Computed values

Within mBEEF, the (10-11) surface of CdPbO3 [R-3] (9.3 Å film) is found to have a conduction band minimum below the vacuum level of 6.11 eV. Within GAM, orthorhombic Pb3Sn2Se5(001) [Immm] (film 10.7 angstroms in thickness) is found to have a conduction band minimum below the vacuum level of 4.53 eV. Within mBEEF, monoclinic RbAuBr4(001) [P2_1/c] (film 13.1 angstroms in thickness) is found to have a conduction band minimum below the vacuum level of 5.38 eV. Within HSEsol, orthorhombic KCuO2(100) [Cmcm] (film 8.9 angstroms in thickness) is found to have a conduction band minimum below the vacuum level of 2.52 eV. orthorhombic Rb2VCl3F(100) [Immm] (film 6.3 angstroms in thickness) was studied in HSE06 (remark: not the ground state), where its conduction band minimum below the vacuum level equals 1.38 eV. Within r2SCAN, rhombohedral Pb2TaRuO6(11-20) [R-3] (film 5.6 angstroms in thickness) is found to have a conduction band minimum below the vacuum level of 3.63 eV. Within WC, the (11-20) surface of RbSbTe2 [R3m] (4.4 Å film) is found to have a conduction band minimum below the vacuum level of 2.35 eV. perovskite CaSnO3(100) (film 5.7 angstroms in thickness) was studied in N12, where its conduction band minimum below the vacuum level equals 3.32 eV. orthorhombic ordered K0.5Na0.5C(010) [Pnma] (film 10.9 angstroms in thickness) was studied in PBEsol, where its conduction band minimum below the vacuum level equals 1.01 eV. The (11-20) surface of Ga3B2NP4 [R3m] (6.9 Å film) was studied in HSE06, where its conduction band minimum below the vacuum level equals 4.11 eV. Within r2SCAN+rVV10, tetragonal ordered ZnSe0.5Te0.5(110) [I-42d] (film 18.6 angstroms in thickness) is found to have a conduction band minimum below the vacuum level of 3.60 eV. Within r2SCAN+SOC, trigonal YF3(0001) [P-3c1] (film 6.9 angstroms in thickness) is found to have a conduction band minimum below the vacuum level of 1.19 eV. Within HSE06, rhombohedral Ga2Al2N3P(11-20) [R3m] (film 4.9 angstroms in thickness) is found to have a conduction band minimum below the vacuum level of 3.63 eV. The (010) surface of TlHClBr [Cm] (12.5 Å film) was studied in PBEsol, where its conduction band minimum below the vacuum level equals 2.56 eV. Within MS-PBEl, zircon-type LuVO4(100) [I4_1/amd] (film 10.5 angstroms in thickness) is found to have a conduction band minimum below the vacuum level of 4.23 eV. Within PBEsol, monoclinic Ga5AlN3Sb3(010) [Cm] (film 5.6 angstroms in thickness) is found to have a conduction band minimum below the vacuum level of 4.30 eV.